Computed values

formula; space group; theory; computed bandgap energy [eV]
MgGa2GeN4; P-42m, #111; DD-RSH-CAM with spin-orbit coupling; 3.59